ordered CdTe$_{0.75}$Se$_{0.25}$ (space group R3m) by r²SCAN -> refractive index n$_⊥$ for polarisation normal to c 2.713, n$_c$ 2.722
Al$_3$DyCl$_{12}$ (space group P3$_1$12) by r2SCAN and r2SCAN+rVV10 -> refractive index n$_⊥$ for polarisation normal to c 1.584, n$_c$ 1.567
ZrHfSeS$_5$ (space group Pm) by r2SCAN and r2SCAN+rVV10 -> refractive index for light polarized at θ = 3° from z and φ = 180° from x 2.331, index of refraction for b-polarized light 2.881, refractive index for light polarized at θ = 87° from z and φ = 0° from x 2.893
TlSbP2S6 (space group P21) by r2SCAN and r2SCAN+rVV10 -> index of refraction for b-polarized light 2.497, refractive index for light polarized at θ = 61° from z and φ = 180° from x 2.533, refractive index for light polarized at θ = 29° from z and φ = 0° from x 2.687
GaPSeS3 (space group P1) by r²SCAN -> refractive index for light polarized at θ = 65° from z and φ = −105° from x 2.308, refractive index for light polarized at θ = 78° from z and φ = 159° from x 2.317, refractive index for light polarized at θ = 28° from z and φ = 45° from x 2.387
C$_{12}$H$_8$CdN$_2$O$_4$S (space group P-42$_1$m) by r²SCAN -> refractive index n$_⊥$ for polarisation normal to c 1.546, n$_c$ 1.968
ordered In$_{0.5}$Al$_{0.5}$N (space group Pna2$_1$) by r²SCAN -> refractive index for light polarized along the a axis 2.307, index of refraction for b-polarized light 2.347, n$_c$ 2.374
CaMg2SbAs (space group P3m1) by r²SCAN -> refractive index n$_⊥$ for polarisation normal to c 2.877, n$_c$ 2.945
Ga$_2$MgTe$_4$ (space group I-4) by r²SCAN -> refractive index n$_⊥$ for polarisation normal to c 2.757, n$_c$ 2.829
Be$_2$MgSe$_3$ (space group Cc) by r²SCAN -> refractive index for light polarized at θ = 46° from z and φ = 180° from x 2.267, index of refraction for b-polarized light 2.268, refractive index for light polarized at θ = 44° from z and φ = 0° from x 2.274
NbInMg$_2$N$_4$ (space group Pmn2$_1$) by r²SCAN -> refractive index for light polarized along the a axis 2.405, index of refraction for b-polarized light 2.205, n$_c$ 2.386
Ca$_3$GeS$_4$ (space group Pmm2) by r²SCAN -> refractive index for light polarized along the a axis 2.788, index of refraction for b-polarized light 2.437, n$_c$ 2.557
CsLiN$_2$H$_4$ (space group P6$_2$22) by r²SCAN -> refractive index n$_⊥$ for polarisation normal to c 1.678, n$_c$ 1.737
ZnIn2GeO6 (space group R3) by r²SCAN -> refractive index n$_⊥$ for polarisation normal to c 2.091, n$_c$ 2.038
AlInMgSe$_4$ (space group I-4) by r2SCAN and r2SCAN+rVV10 -> refractive index n$_⊥$ for polarisation normal to c 2.311, n$_c$ 2.348
BiAg$_2$LaO$_2$S$_2$ (space group P4mm) by r²SCAN -> refractive index n$_⊥$ for polarisation normal to c 2.839, n$_c$ 2.713
Ga$_2$ZnTeSe$_3$ (space group P1) by r²SCAN -> refractive index for light polarized at θ = 77° from z and φ = −36° from x 2.702, refractive index for light polarized at θ = 58° from z and φ = 62° from x 2.709, refractive index for light polarized at θ = 35° from z and φ = −145° from x 2.762
ordered Mg$_{0.5}$Zn$_{0.5}$O (space group Pmc2$_1$) by r²SCAN -> refractive index for light polarized along the a axis 1.848, index of refraction for b-polarized light 1.822, n$_c$ 1.852
LiYB$_4$H$_{16}$ (space group P-42m) by r2SCAN and r2SCAN+rVV10 -> refractive index n$_⊥$ for polarisation normal to c 1.612, n$_c$ 1.539
TeS$_2$ (space group C2) by r²SCAN -> refractive index for light polarized at θ = 87° from z and φ = 180° from x 2.530, index of refraction for b-polarized light 2.944, refractive index for light polarized at θ = 3° from z and φ = 0° from x 3.436
HgTl$_2$SiSe$_4$ (space group I-42m) by r2SCAN and r2SCAN+rVV10 -> refractive index n$_⊥$ for polarisation normal to c 2.874, n$_c$ 3.064
CaMg2Al2N4 (space group Cm) by r²SCAN -> index of refraction for b-polarized light 2.163, n$_c$ 2.170, refractive index for light polarized at θ = 46° from z and φ = 0° from x 2.216
HfAg$_2$BaSe$_4$ (space group I222) by r2SCAN and r2SCAN+rVV10 -> refractive index for light polarized along the a axis 2.663, index of refraction for b-polarized light 2.625, n$_c$ 2.551
ordered Mg$_{0.5}$Cd$_{0.5}$Se (space group P-4m2) by r²SCAN -> refractive index n$_⊥$ for polarisation normal to c 2.279, n$_c$ 2.267
Pb$_2$TiO$_7$Se$_2$ClF (space group P2$_1$) by r²SCAN -> refractive index for light polarized at θ = 60° from z and φ = 180° from x 1.957, refractive index for light polarized at θ = 30° from z and φ = 0° from x 2.061, index of refraction for b-polarized light 2.164
WMoSeS3 (space group P-6m2) by r2SCAN and r2SCAN+rVV10 -> refractive index n$_⊥$ for polarisation normal to c 3.792, n$_c$ 2.412
InLa$_3$S$_6$ (space group P2$_1$2$_1$2) by r²SCAN -> refractive index for light polarized along the a axis 2.621, index of refraction for b-polarized light 2.682, n$_c$ 2.615
Cu2MgSiSeS3 (space group Cm) by r²SCAN -> index of refraction for b-polarized light 2.472, refractive index for light polarized at θ = 80° from z and φ = 180° from x 2.488, refractive index for light polarized at θ = 10° from z and φ = 0° from x 2.581
Na3MoO3F3 (space group R3) by r²SCAN -> refractive index n$_⊥$ for polarisation normal to c 1.593, n$_c$ 1.502
Ga$_2$CuAgO$_4$ (space group P-6m2) by r²SCAN -> refractive index n$_⊥$ for polarisation normal to c 2.418, n$_c$ 2.227
ZnBeSe2 (space group Cm) by r²SCAN -> refractive index for light polarized at θ = 85° from z and φ = 0° from x 2.437, index of refraction for b-polarized light 2.439, refractive index for light polarized at θ = 5° from z and φ = 180° from x 2.465
ZnSrOTe (space group P6$_3$mc) by r²SCAN -> refractive index n$_⊥$ for polarisation normal to c 2.433, n$_c$ 2.126